We ran ωB97M-V//ωB97X-D3(BJ) on the gas-phase dissociation MgS⁻ → Mg + S⁻ (remark: not checked against measurements) and found that its energy of dissociation at 0 K is 1.85 eV.
We ran ωB97M-V//ωB97X-D3(BJ) on the gas-phase dissociation ScMe⁻ → Sc + CH3⁻ (remark: not checked against measurements) and found that its energy of dissociation at 0 K is 2.77 eV.
When gas-phase elimination of an atomic fluorine anion from BFCl⁻ to leave BCl is calculated with ωB97M-V//ωB97X-D3(BJ) (remark: not checked against measurements), the energy of dissociation at 0 K is 3.43 eV.
When the gas-phase dissociation SnH3Cl⁻ → SnH2Cl + H⁻ is calculated with ωB97M-V//ωB97X-D3(BJ) (remark: not checked against measurements), the energy of dissociation at 0 K is 2.93 eV.
We ran ωB97M-V//ωB97X-D3(BJ) on the fragmentation of gas-phase Ni(C2H4)(CO)2⁺ to CO⁺ and neutral Ni(C2H4)(CO) (remark: not checked against measurements; the double hybrid and the other functionals disagree) and found that its energy of dissociation at 0 K is 8.34 eV.
When the gas-phase dissociation CH2FI⁻ (in loosely held pieces) → CH2I + F⁻ is calculated with ωB97M-V//ωB97X-D3(BJ) (remark: not checked against measurements), the energy of dissociation at 0 K is 2.28 eV.
When the unimolecular decomposition PbCl3⁻ → Cl + PbCl2⁻ in vacuum is calculated with ωB97M-V//ωB97X-D3(BJ) (remark: not checked against measurements), the energy of dissociation at 0 K is 4.09 eV.
When the unimolecular decomposition GaCl2Br⁻ → Cl + GaClBr⁻ in vacuum is calculated with ωB97M-V//ωB97X-D3(BJ) (remark: not checked against measurements), the energy of dissociation at 0 K is 2.89 eV.